Simulation summary

MnNiS4 in C2/m, monoclinic was studied in DFT (LDA), where its cell volume per atom equals 14.9 A^3/atom.